First-principles data

At the SCAN level, 3C-Ag (remark: doubtful) shows an electronic DOS in a window of about ±0.2 eV centered on the Fermi energy of 0.257 states/eV per atom.
At the PBEsol level, ScDyTe2 [R-3m] shows an electronic DOS in a window of about ±0.2 eV centered on the Fermi energy of 1.622 states/eV per atom, a mean Fermi velocity ⟨vF⟩ of 1.619 10⁵ m/s, a spin polarization near EF of -66.61 % and a highest spin moment of any atom of 4.389 μ_B.
According to PBE, Cu2Pt [I4/mmm] has an electronic DOS in a window of about ±0.2 eV centered on the Fermi energy of 0.385 states/eV per atom and a mean Fermi velocity ⟨vF⟩ of 7.698 10⁵ m/s.
At the rev-vdW-DF2 level, PdPtTi2Si4 [Pm] (+2% strain along [010], no Poisson relaxation) shows an electronic DOS in a window of about ±0.2 eV centered on the Fermi energy of 0.428 states/eV per atom.
At the GFN1-xTB (tight binding) level, a free-standing 2D crystal of TiWS3Se shows an electronic DOS in a window of about ±0.2 eV centered on the Fermi energy of 0.484 states/eV per atom.
At the WC level, MoPt2-type Ni2V (under uniaxial strain of +1% in the [100] direction) shows an electronic DOS in a window of about ±0.2 eV centered on the Fermi energy of 0.881 states/eV per atom and a mean Fermi velocity ⟨vF⟩ of 3.359 10⁵ m/s.
At the AM05 level, Zr3C2 [P6_3/mmc] shows an electronic DOS in a window of about ±0.2 eV centered on the Fermi energy of 0.257 states/eV per atom.
According to LDA, Mo2RuN3 [P-6m2] has an electronic DOS in a window of about ±0.2 eV centered on the Fermi energy of 0.524 states/eV per atom.